* gaseous B(NMe2)2, name: bis(dimethylamido)boron: G0W0@ωB97X-D3(BJ)//ωB97X-D3(BJ) (remark: not checked against measurements) binding energy of the occupied level numbered 7 from the HOMO, degenerate sets counted once 13.2 eV, binding energy of the occupied level numbered 8 from the HOMO, degenerate sets counted once 13.9 eV, binding energy of the occupied level numbered 9 from the HOMO, degenerate sets counted once 15.0 eV, binding energy of the occupied level numbered 10 from the HOMO, degenerate sets counted once 15.5 eV, binding energy of the occupied level numbered 11 from the HOMO, degenerate sets counted once 15.7 eV, binding energy of the occupied level numbered 12 from the HOMO, degenerate sets counted once 16.2 eV
* gaseous PtCl2, name: platinum dichloride: G0W0@ωB97X-D3(BJ)//ωB97X-D3(BJ) (remark: not checked against measurements) binding energy of the occupied level numbered 7 from the HOMO, degenerate sets counted once 12.9 eV, binding energy of the occupied level numbered 8 from the HOMO, degenerate sets counted once 13.2 eV, binding energy of the occupied level numbered 9 from the HOMO, degenerate sets counted once 13.2 eV, binding energy of the occupied level numbered 10 from the HOMO, degenerate sets counted once 14.7 eV, binding energy of the occupied level numbered 11 from the HOMO, degenerate sets counted once 15.8 eV, binding energy of the occupied level numbered 12 from the HOMO, degenerate sets counted once 16.3 eV
* gaseous NiOI, name: iodooxonickel: G0W0@ωB97X-D3(BJ)//ωB97X-D3(BJ) (remark: not checked against measurements) binding energy of the occupied level numbered 7 from the HOMO, degenerate sets counted once 12.5 eV, binding energy of the occupied level numbered 8 from the HOMO, degenerate sets counted once 12.7 eV, binding energy of the occupied level numbered 9 from the HOMO, degenerate sets counted once 12.9 eV, binding energy of the occupied level numbered 10 from the HOMO, degenerate sets counted once 13.0 eV, binding energy of the occupied level numbered 11 from the HOMO, degenerate sets counted once 13.3 eV, binding energy of the occupied level numbered 12 from the HOMO, degenerate sets counted once 13.5 eV
* gaseous LaHCl2, name: dichlorohydridolanthanum: G0W0@ωB97X-D3(BJ)//ωB97X-D3(BJ) (remark: not checked against measurements) binding energy of the occupied level numbered 7 from the HOMO, degenerate sets counted once 23.5 eV, binding energy of the occupied level numbered 8 from the HOMO, degenerate sets counted once 27.1 eV, binding energy of the occupied level numbered 9 from the HOMO, degenerate sets counted once 27.4 eV
* gaseous SiHEt3, name: triethylsilane: G0W0@ωB97X-D3(BJ)//ωB97X-D3(BJ) binding energy of the occupied level numbered 7 from the HOMO, degenerate sets counted once 13.8 eV, binding energy of the occupied level numbered 8 from the HOMO, degenerate sets counted once 14.5 eV, binding energy of the occupied level numbered 9 from the HOMO, degenerate sets counted once 15.0 eV, binding energy of the occupied level numbered 10 from the HOMO, degenerate sets counted once 15.6 eV, binding energy of the occupied level numbered 11 from the HOMO, degenerate sets counted once 16.4 eV
* gaseous MoCl(OH), name: chloro(hydroxo)molybdenum: G0W0@ωB97X-D3(BJ)//ωB97X-D3(BJ) (remark: not checked against measurements) binding energy of the occupied level numbered 7 from the HOMO, degenerate sets counted once 12.0 eV, binding energy of the occupied level numbered 8 from the HOMO, degenerate sets counted once 12.2 eV, binding energy of the occupied level numbered 9 from the HOMO, degenerate sets counted once 12.6 eV, binding energy of the occupied level numbered 10 from the HOMO, degenerate sets counted once 12.8 eV, binding energy of the occupied level numbered 11 from the HOMO, degenerate sets counted once 12.9 eV, binding energy of the occupied level numbered 12 from the HOMO, degenerate sets counted once 13.4 eV
* gaseous Zr(OMe)4(PH3), name: tetramethoxo(phosphine)zirconium: G0W0@ωB97X-D3(BJ)//ωB97X-D3(BJ) (remark: not checked against measurements) binding energy of the occupied level numbered 7 from the HOMO, degenerate sets counted once 14.1 eV, binding energy of the occupied level numbered 8 from the HOMO, degenerate sets counted once 14.8 eV, binding energy of the occupied level numbered 9 from the HOMO, degenerate sets counted once 14.8 eV, binding energy of the occupied level numbered 10 from the HOMO, degenerate sets counted once 14.8 eV, binding energy of the occupied level numbered 11 from the HOMO, degenerate sets counted once 15.1 eV, binding energy of the occupied level numbered 12 from the HOMO, degenerate sets counted once 15.1 eV
* gaseous Mo(SiMe3)F5, name: pentafluoro(trimethylsilyl)molybdenum: G0W0@ωB97X-D3(BJ)//ωB97X-D3(BJ) (remark: not checked against measurements) binding energy of the occupied level numbered 7 from the HOMO, degenerate sets counted once 14.6 eV, binding energy of the occupied level numbered 8 from the HOMO, degenerate sets counted once 14.7 eV, binding energy of the occupied level numbered 9 from the HOMO, degenerate sets counted once 15.1 eV, binding energy of the occupied level numbered 10 from the HOMO, degenerate sets counted once 15.4 eV, binding energy of the occupied level numbered 11 from the HOMO, degenerate sets counted once 15.6 eV, binding energy of the occupied level numbered 12 from the HOMO, degenerate sets counted once 16.7 eV
* gaseous NbF5(py), name: pentafluoro(pyridine)niobium: G0W0@ωB97X-D3(BJ)//ωB97X-D3(BJ) (remark: not checked against measurements) binding energy of the occupied level numbered 7 from the HOMO, degenerate sets counted once 14.5 eV, binding energy of the occupied level numbered 8 from the HOMO, degenerate sets counted once 14.8 eV, binding energy of the occupied level numbered 9 from the HOMO, degenerate sets counted once 15.1 eV, binding energy of the occupied level numbered 10 from the HOMO, degenerate sets counted once 15.5 eV, binding energy of the occupied level numbered 11 from the HOMO, degenerate sets counted once 15.9 eV, binding energy of the occupied level numbered 12 from the HOMO, degenerate sets counted once 16.0 eV
* gaseous BMeI2, name: diiodo(methyl)borane: G0W0@ωB97X-D3(BJ)//ωB97X-D3(BJ) binding energy of the occupied level numbered 7 from the HOMO, degenerate sets counted once 14.9 eV, binding energy of the occupied level numbered 8 from the HOMO, degenerate sets counted once 15.7 eV
* gaseous HNO3, name: nitric acid: G0W0@ωB97X-D3(BJ)//ωB97X-D3(BJ) binding energy of the occupied level numbered 7 from the HOMO, degenerate sets counted once 19.8 eV
* gaseous FSO3H, name: fluorosulfonic acid: G0W0@ωB97X-D3(BJ)//ωB97X-D3(BJ) binding energy of the occupied level numbered 7 from the HOMO, degenerate sets counted once 17.1 eV, binding energy of the occupied level numbered 8 from the HOMO, degenerate sets counted once 18.0 eV, binding energy of the occupied level numbered 9 from the HOMO, degenerate sets counted once 18.9 eV